Calculated properties

* Cd2HgS2Te (Imm2, orthorhombic), +1.5% biaxial strain in the (010) plane: HSE06 (remark: without LO-TO splitting) highest Γ-point phonon frequency 265 cm-1
* zinc blende SiGe (F-43m, cubic), +0.5% uniaxial strain along [110]: PBEsol+SOC theoretical band-gap energy 0.36 eV; vs experiment: Si0.5Ge0.5 (alloy, amorphous): optical gap = 1.43 eV (film, hydrogenated a-Si,Ge:H, about 50 at.% Ge, magnetron sputtered, Tauc plot)
* Y2CuPt (Fm-3m, cubic): HSE06 density of states within about 0.2 eV of the Fermi energy 0.512 states/eV per atom, Fermi-surface average of v_F 6.599 10⁵ m/s
* MnReRh4Al6 (I4/mmm, tetragonal): HSE06 magnetic moment per atom 0.30 μB/atom
* InGeSb (Cm, monoclinic): HSE06 lowest optical-branch frequency at the BZ center (negative for an imaginary mode) 34.89 cm-1
* SnGeSi6 (Pm, monoclinic), +1.5% shear strain between [100] and [001]: r²SCAN+SOC strain energy 0.710 meV/atom, shearing stress 0.689 GPa
* AsSI (arsenic sulfoiodide) (P2_1/m, monoclinic): HSE06+D3 average I-site bond length (3 nearest neighbors) 3.075 Å
* Sc4CSeS2 (P2/m, monoclinic): LDA (remark: doubtful: it includes the strain energy of another functional's geometry) formation energy -1.68 eV per atom